{"compound": "BeCu₂ZrS₄", "space_group": "P1", "method": "r2SCAN meta-GGA", "hole mass (harmonic mean over directions) [m_e]": 0.539, "energy relative to the I-42m order [meV/atom]": -23.33}
{"compound": "C8H6S2", "space_group": "P21/c", "system": "+1.5% uniaxial strain along [001]", "method": "r2SCAN+D3(BJ)", "remark": "doubtful", "hole mass (harmonic mean over directions) [m_e]": 3.867}
{"compound": "Al₄InP₂Sb₃", "space_group": "Imm2", "system": "under uniaxial strain of -0.75% in the [001] direction", "method": "r2SCAN meta-GGA", "hole mass (harmonic mean over directions) [m_e]": 0.232, "energy relative to the unstrained cell [meV/atom]": 0.303, "uniaxial stress, positive in tension [GPa]": -0.482}
{"compound": "AlB₄N₅", "space_group": "I4̄m2", "system": "-1.5% biaxial strain parallel to (100), zero out-of-plane strain", "method": "TASK", "hole mass (harmonic mean over directions) [m_e]": 0.932}
{"compound": "alpha-KrF₂", "system": "pressurized to 1 GPa", "method": "vdW-DF2", "remark": "doubtful", "hole mass (harmonic mean over directions) [m_e]": 2.946}
{"compound": "CH₃Cl₃Sn", "space_group": "Pnma", "system": "pressurized to 3 GPa", "method": "vdW-DF-cx", "remark": "doubtful", "hole mass (harmonic mean over directions) [m_e]": 1.371}
{"compound": "Sn₄ZnSe₂Te₃", "space_group": "R3m", "method": "AM05", "remark": "doubtful: the gap is so narrow that the bands may be inverted", "hole mass (harmonic mean over directions) [m_e]": 0.358}
{"compound": "C₁₂H₈N₂O₄", "space_group": "P1̄", "method": "HSE06+D3", "remark": "doubtful", "hole mass (harmonic mean over directions) [m_e]": 3.589}
{"compound": "Cd₅OTe₄", "space_group": "I4̄m2", "method": "AK13", "hole mass (harmonic mean over directions) [m_e]": 1.292}
{"compound": "Cs₂Te₅", "space_group": "C2/m", "method": "DFT-LDA", "hole mass (harmonic mean over directions) [m_e]": 0.426}
{"compound": "Ba₅SrTi₄O₁₄", "space_group": "Amm2", "system": "pressurized to 1.5 GPa", "method": "r2SCAN-L", "remark": "doubtful", "hole mass (harmonic mean over directions) [m_e]": 1.478}
{"compound": "Rb₃NbO₄", "space_group": "I4̄2m", "method": "DFT-LDA", "hole mass (harmonic mean over directions) [m_e]": 2.886, "shear modulus (Hill average) [GPa]": 8.81, "Young's modulus (Hill average) [GPa]": 24.62, "elastic constant C11 [GPa]": 50.69, "elastic constant C12 [GPa]": 35.05}